Simulation summary

CCCCC/Ru(0001) | RPBE//rev-vdW-DF2 (remark: the same calculation in rev-vdW-DF2 missed its lab check) | ΔE_form (ref. CH4(g) and H2(g)): 9.05 eV
Mo(111) slab with a CH3O adsorbate layer, 1.2 nm² surface supercell | rev-vdW-DF2 (remark: the surface itself rearranges; a forced packing, past saturation) | work function for an areal density of 14.1 adsorbates per nm²: 3.33 eV | q_Bader per adsorbate (average, 14.1 nm⁻²): -0.59 e
amorphous InGaZnO4 (cooled at 270 K/ps), O atom (bonded to 3 In and 1 Zn; 3.05 Å from the defect) at an O vacancy holding one H (charge +1; as H on metal; the missing O was bonded to 2 In and 2 Zn; nearest metals Zn at 1.7 Å, Zn at 2.0 Å, In at 2.1 Å, In at 3.0 Å and In at 3.5 Å) | HSE06 on r²SCAN geometries (remark: such values missed their lab check; a learned potential made the glass) | ¹⁷O NMR quadrupolar coupling parameter C_Q: -2.82 MHz
bimolecular gas-phase abstraction step OH + Al(CH3)2Cl → H2O + Al(CH2)(CH3)Cl | ωB97M-V//ωB97X-D3(BJ) | transmission coefficient κ (Eckart tunneling, highest TS, 100 °C): 1 | transmission coefficient κ (Eckart tunneling, highest TS, 200 °C): 1 | transmission coefficient κ (Eckart tunneling, highest TS, 300 °C): 1 | transmission coefficient κ (Eckart tunneling, highest TS, 400 °C): 1